Computed values

At the rev-vdW-DF2 level, CH3CH(CH3)OH on the (111) surface of iridium precovered with 7.8 chlorine atoms per nm² (slab cell with a surface area of 1.03 nm²) (remark: the layer rearranges into a higher form than its reference, and a lower one may exist; the search may have missed a lower arrangement of the layer) shows a shortest interfacial O–Ir bond, adsorbate O to surface Ir of 2.16 Å, a C–C bond length in the adsorbate of 1.52 Å and an intramolecular C–O bond length of the adsorbed species of 1.47 Å.